First-principles data

Within r²SCAN, Fe$_{3}$Mg$_{3}$O$_{8}$ [R$\bar{3}$m] is found to have a largest atomic magnetic moment of 3.61 Bohr magnetons, a magnetisation μ$_{0M}$ of 0.49 T, an absolute DOS spin polarization at E$_{F}$ of 100 % and an energy by which FM order is favored over the best competing order of -133 meV per magnetic atom.

MnNiSe$_{2}$ [C2] was studied in r²SCAN, where its largest atomic magnetic moment equals 4.16 Bohr magnetons, its magnetisation μ$_{0M}$ equals 0.40 T and its energy by which FM order is favored over the best competing order equals 39.1 meV per magnetic atom.